First-principles data

Q: What does r2SCAN give for half-Heusler TiIrAs?
A: The density ρ is 10.18 g cm⁻³, the ΔE vs. competing phases is -85 meV/atom and the atomisation energy per atom is 5.86 eV atom⁻¹.

Task: estimate the r2SCAN result for barium zirconium phosphide (Ba$_{5}$Zr$_{2}$P$_{3}$) (space group P-1, #2).
Answer: density ρ 3.93 g cm⁻³, ΔE vs. competing phases 53 meV/atom, atomisation energy per atom 4.10 eV atom⁻¹ and DOS at E$_{F}$ 0.30 per eV per atom

Task: estimate the r²SCAN+rVV10 result for indium molybdenum oxide (InMoO$_{6}$) (space group P-1, #2).
Answer: density ρ 4.36 g cm⁻³, ΔE vs. competing phases 52 meV/atom and atomisation energy per atom 4.82 eV atom⁻¹

Q: What does r2SCAN give for aluminum rhodium zirconium oxide (AlRhZrO$_{5}$) (space group Pc, #7)?
A: The density ρ is 6.01 g cm⁻³, the ΔE vs. competing phases is 60 meV/atom and the atomisation energy per atom is 6.28 eV atom⁻¹.

Q: What does r²SCAN+rVV10 give for Si$_{2}$O$_{3}$NH (space group P3$_{1}$, #144)?
A: The density ρ is 2.55 g cm⁻³, the ΔE vs. competing phases is 3 meV/atom and the atomisation energy per atom is 5.87 eV atom⁻¹.

Q: What does r2SCAN give for manganese lead arsenide (Mn$_{2}$PbAs$_{2}$) (space group I4/mmm, #139)?
A: The density ρ is 7.18 g cm⁻³, the ΔE vs. competing phases is 94 meV/atom, the atomisation energy per atom is 3.27 eV atom⁻¹ and the DOS at E$_{F}$ is 0.20 per eV per atom.

Task: estimate the r2SCAN result for NbMnBe2 (space group R-3m).
Answer: density ρ 5.78 g cm⁻³, ΔE vs. competing phases 88 meV/atom, atomisation energy per atom 4.41 eV atom⁻¹ and DOS at E$_{F}$ 0.26 per eV per atom

Q: What does r2SCAN give for ZnHfN (space group P4/nmm)?
A: The density ρ is 10.64 g cm⁻³, the ΔE vs. competing phases is 245 meV/atom, the atomisation energy per atom is 5.24 eV atom⁻¹ and the DOS at E$_{F}$ is 0.33 per eV per atom.

Task: estimate the r2SCAN result for technetium arsenide (Tc$_{4}$As$_{3}$) (space group Pnma, #62).
Answer: density ρ 10.00 g cm⁻³, ΔE vs. competing phases 213 meV/atom, atomisation energy per atom 4.82 eV atom⁻¹ and DOS at E$_{F}$ 0.66 per eV per atom

Q: What does r²SCAN+rVV10 give for RuRhInSb4 (space group Pc)?
A: The density ρ is 8.51 g cm⁻³, the ΔE vs. competing phases is 45 meV/atom, the atomisation energy per atom is 4.09 eV atom⁻¹ and the DOS at E$_{F}$ is 0.19 per eV per atom.

Task: estimate the r²SCAN+rVV10 result for Sc3Ni5Cu7Cd3 (space group P3m1).
Answer: density ρ 8.19 g cm⁻³, ΔE vs. competing phases 7 meV/atom, atomisation energy per atom 4.17 eV atom⁻¹ and DOS at E$_{F}$ 0.63 per eV per atom

Q: What does r2SCAN give for titanium manganese antimonide (Ti$_{3}$Mn$_{4}$Sb) (space group Im-3m, #229)?
A: The density ρ is 6.68 g cm⁻³, the ΔE vs. competing phases is 109 meV/atom, the atomisation energy per atom is 3.83 eV atom⁻¹ and the DOS at E$_{F}$ is 0.95 per eV per atom.

Task: estimate the r2SCAN result for Rb2Ba2OTe2 (space group I4/mmm).
Answer: density ρ 4.46 g cm⁻³, ΔE vs. competing phases 36 meV/atom and atomisation energy per atom 3.75 eV atom⁻¹

Task: estimate the r2SCAN result for Er2MnAl3 (space group R-3m).
Answer: density ρ 6.68 g cm⁻³, ΔE vs. competing phases -29 meV/atom and DOS at E$_{F}$ 0.49 per eV per atom

Task: estimate the r2SCAN result for titanium silicide (Ti$_{2}$Si$_{5}$) (space group Pmmn, #59).
Answer: density ρ 3.88 g cm⁻³, ΔE vs. competing phases 74 meV/atom, atomisation energy per atom 5.07 eV atom⁻¹ and DOS at E$_{F}$ 0.27 per eV per atom

Task: estimate the r²SCAN+rVV10 result for AgTaSb2Te6 (space group P-1) (no spin).
Answer: density ρ 7.30 g cm⁻³, atomisation energy per atom 3.38 eV atom⁻¹ and DOS at E$_{F}$ 0.318 per eV per atom

Q: What does r2SCAN give for Hf2Mn3Al (space group P63/mmc) (no spin)?
A: The density ρ is 10.53 g cm⁻³, the atomisation energy per atom is 4.46 eV atom⁻¹ and the DOS at E$_{F}$ is 0.549 per eV per atom.

Task: estimate the r2SCAN result for magnesium tungsten molybdenum nitride (MgW$_{2}$MoN$_{6}$) (space group R3m, #160).
Answer: density ρ 9.94 g cm⁻³ and atomisation energy per atom 5.86 eV atom⁻¹

Q: What does r2SCAN give for Ti$_{4}$Ru$_{3}$Cu$_{3}$ intermetallic (space group P2/m, #10)?
A: The density ρ is 8.19 g cm⁻³, the ΔE vs. competing phases is 145 meV/atom, the atomisation energy per atom is 5.33 eV atom⁻¹ and the DOS at E$_{F}$ is 0.74 per eV per atom.

Q: What does r²SCAN+U give for manganese hafnium nitride (MnHfN$_{2}$) (space group I4$_{1}$/amd, #141)?
A: The density ρ is 9.37 g cm⁻³ and the ΔE vs. competing phases is -64 meV/atom.

Task: estimate the r2SCAN result for CaZnHf2N4 (space group R3m).
Answer: density ρ 8.55 g cm⁻³, ΔE vs. competing phases 23 meV/atom and atomisation energy per atom 5.90 eV atom⁻¹

Q: What does r²SCAN+rVV10 give for Bi2MoO5 (space group Pca21)?
A: The density ρ is 8.40 g cm⁻³, the ΔE vs. competing phases is 70 meV/atom, the atomisation energy per atom is 4.82 eV atom⁻¹ and the DOS at E$_{F}$ is 0.14 per eV per atom.

Task: estimate the r²SCAN+rVV10 result for indium(II) selenide (space group P4$_{2}$/m, #84).
Answer: density ρ 4.51 g cm⁻³, ΔE vs. competing phases 50 meV/atom and atomisation energy per atom 3.28 eV atom⁻¹
When InSe (rhombohedral, R3m) is measured, the density is 5.59 g/cm³.

Task: estimate the r²SCAN+U+rVV10 result for copper zinc oxide (Cu$_{6}$ZnO$_{4}$) (space group I222, #23).
Answer: density ρ 6.31 g cm⁻³ and ΔE vs. competing phases 54 meV/atom

Task: estimate the r²SCAN+rVV10 result for nickel monotelluride (space group P-3m1, #164).
Answer: density ρ 7.05 g cm⁻³, atomisation energy per atom 3.86 eV atom⁻¹ and DOS at E$_{F}$ 0.687 per eV per atom
Experiment gives NiTe (NiAs type, P63/mmc) a density of 8.37 g/cm³ (X-ray density, X-ray powder diffraction). Experiment gives NiTe (P63/mmc) a cohesive energy of 660 kJ/mol (heats of formation).

Task: estimate the r2SCAN result for BaAl2O4 (space group Pmmn).
Answer: density ρ 4.86 g cm⁻³ and atomisation energy per atom 6.13 eV atom⁻¹
As measured, BaAl2O4 (P63) has a density of 3.99 g/cm³.

Task: estimate the r²SCAN+U result for titanium ruthenium iridium oxide (TiRuIrO$_{6}$) (space group P4$_{2}$nm, #102).
Answer: density ρ 7.61 g cm⁻³ and DOS at E$_{F}$ 0.052 per eV per atom

Task: estimate the r²SCAN+rVV10 result for strontium cobalt molybdenum nitride (SrCoMoN$_{3}$) (space group P2$_{1}$/c, #14).
Answer: density ρ 5.49 g cm⁻³, ΔE vs. competing phases 75 meV/atom and atomisation energy per atom 5.20 eV atom⁻¹

Task: estimate the r2SCAN result for hexagonal BiPO4 (space group P3121).
Answer: density ρ 5.51 g cm⁻³, ΔE vs. competing phases 10 meV/atom and atomisation energy per atom 4.92 eV atom⁻¹
In the lab, it shows a density of 5.534 g/cm³ (ximengite, X-ray).

Q: What does r²SCAN+rVV10 give for yttrium copper aluminum phosphide (YCuAlP) (space group R3m, #160)?
A: The density ρ is 4.69 g cm⁻³, the atomisation energy per atom is 4.70 eV atom⁻¹ and the DOS at E$_{F}$ is 0.256 per eV per atom.

Task: estimate the r2SCAN result for CoSn$_{4}$ intermetallic (space group Ccce, #68).
Answer: density ρ 7.92 g cm⁻³, ΔE vs. competing phases 87 meV/atom, atomisation energy per atom 3.47 eV atom⁻¹ and DOS at E$_{F}$ 0.38 per eV per atom

Task: estimate the r2SCAN result for brannerite-type magnesium metavanadate (space group C2/m, #12).
Answer: density ρ 3.65 g cm⁻³, ΔE vs. competing phases 13 meV/atom and atomisation energy per atom 5.78 eV atom⁻¹